DFT results

FrNa2P (space group Pmmn) | r2SCAN meta-GGA | E_form: -0.39 eV atom⁻¹
CdZnS2 (space group Pmc21) | DFT-LDA (remark: doubtful: it includes the strain energy of another functional's geometry) | E_form: -0.78 eV atom⁻¹
CeAgSi2 (space group Cmcm, #63) | HSE06 hybrid DFT (remark: doubtful: it includes the strain energy of another functional's geometry) | E_form: -0.74 eV atom⁻¹
VPt12Pd3 (space group P4/mmm, #123) | HSE06 hybrid DFT | E_form: -0.18 eV atom⁻¹
CaIrGaAl (space group R3m, #160) | DFT-LDA (remark: doubtful: it includes the strain energy of another functional's geometry) | E_form: -0.61 eV atom⁻¹
CaMgTeSO8 (space group P3m1, #156) | DFT (PBEsol) | E_form: -1.82 eV atom⁻¹
Ga2Ti2O7 (space group P2_1/c, #14) | r2SCAN meta-GGA | E_form: -2.67 eV atom⁻¹
Ag8In (space group I4/mmm) | r2SCAN meta-GGA | E_form: -0.02 eV atom⁻¹